DFT results

Within DFT-PBE, Ca2TiSnO6 [Amm2, No. 38] is found to have a V/N of 13.9 Å^3/atom. LaMn2Si2 [I4/mmm] (+4.5% uniaxial strain along [110], other dimensions held) was studied in DFT-PBE, where its nearest-neighbor distance averaged over all atoms equals 2.562 angstrom, its minimum first-shell coordination distance d_min of Mn equals 2.413 angstrom and its maximum first-shell bond length around manganese equals 2.413 angstrom. magnesium arsenide [Pn-3m, No. 224] was studied in DFT-PBEsol (remark: without LO-TO splitting), where its highest phonon wavenumber at q = 0 (without LO–TO splitting) equals 355 cm-1. CrRuAs2 [Pmc21] (on the lattice of CrFeAs2) was studied in DFT-PBE, where its net magnetic moment μ equals 0.47 Bohr magnetons per atom. Ni3Fe [R-3m, No. 166] was studied in DFT-PBEsol, where its cell parameter a equals 2.461 angstrom, its c-axis lattice parameter equals 24.18 angstrom, its calculated density equals 9.111 g cm⁻³, its nearest-neighbor distance averaged over all atoms equals 2.461 angstrom, its minimum first-shell coordination distance d_min of Fe equals 2.461 angstrom and its maximum first-shell bond length around iron equals 2.464 angstrom. A two-dimensional crystal of zirconium disulfide (biaxially strained in plane by +1.5%) was studied in DFT-PBE, where its valence band maximum below the vacuum level equals 6.83 eV. Ru4GeSn3 [R3, No. 146] was studied in DFT-PBEsol, where its heat of formation equals -0.10 eV per atom. Within hybrid DFT (HSE06), Sc2O3 [R-3c] (-2% uniaxial strain along [0001]) is found to have a computed bandgap energy of 6.00 eV. In the lab, unstrained Sc2O3 (bixbyite, Ia-3) shows a band gap of 6.3 eV.